Computed values

ordered In$_{0.5}$Ga$_{0.5}$VO$_4$ [P-1], 2/2 superlattice by HSE06 hybrid DFT => atomic volume 10.9 Å^3/atom
CoRuSc$_4$ [I422] by PET-OMat-S (machine-learned potential) => atomic volume 19.4 Å^3/atom